Computed values

(103)-oriented tetragonal SrCu2O2 surface (space group I41/amd); r2SCAN meta-GGA; surface energy σ: 0.91 J m-2
NbWNi6 (space group Pmm2); r2SCAN meta-GGA; ΔHf: -0.18 eV atom⁻¹
triclinic Cu3ZnV4O14 (space group P1); Boltzmann equation in the hybrid HSE06; relative coherence contribution to the lattice thermal conductivity at room temperature (BTE, HSE06): 33.29 %; mode-averaged relative phonon linewidth ⟨Γ/ω⟩ (HSE06 + BTE, 300 K): 3.97 %
cubic K2Pb2O3 (space group I213); at 0 K, r2SCAN+rVV10; largest component of the clamped Pockels tensor: 0.50 pm/V; largest n³r at constant strain: 5.3 pm/V; maximum clamped electro-optic figure of merit n³r/ε (ε along the field): 0.55 pm/V